Task: estimate the rev-vdW-DF2 result for the band of the Ir-C stretch of CH2 bonded to C and Ir (one mode per cell) at the reacting site before the step ZnEt* → Zn* + Et* (earlier: ZnEt2 dissociates at its bond to Et) on clean Ir(111) surface (slab model with a cell area of 1.0 nm²).
Answer: mean length of the stretching bonds 2.139 Å

Q: What does rev-vdW-DF2 give for the band of the antisymmetric N-H stretch of NH2 bonded to Hf (the higher in wavenumber of 2 such; one mode per cell) at the reacting site after the step N-HfCl2(NH2)* + NH3 → N-HfCl(NH2)2* + HCl (earlier: HfCl4 binds at N-H and loses Cl as HCl, then NH3 replaces the grafted group's Cl with NH2, releasing HCl) on β-Si3N4(0001) with 6.0 NH2 and 6.0 NH per nm² (1.5 nm² cell) (remark: the product may have lower forms)?
A: The mean length of the stretching bonds is 1.022 Å.

Task: estimate the GGA-PBEsol result for the band of the antisymmetric Mo-Cl stretch of Cl bonded to Mo (the higher in wavenumber of 2 such; one mode per cell) at the reacting site after the step O-MoCl4* + SiH4 → O-MoHCl3* + SiH3Cl (earlier: MoCl5 binds at O-H and loses Cl as HCl) on α-cristobalite SiO2(101) with a single-silanol density of 4.9 nm⁻² (slab model with a cell area of 1.6 nm²) (remark: the product may have lower forms).
Answer: mean length of the stretching bonds 2.263 Å

Task: estimate the GGA-PBEsol result for the band of the Al-C stretch of CH3 bonded to Al (one mode per cell) at the reacting site after the step AlMe3 → AlMe2* + Me* on clean Mo(110) surface (slab model with a cell area of 1.1 nm²) (remark: the product may have lower forms).
Answer: mean length of the stretching bonds 1.967 Å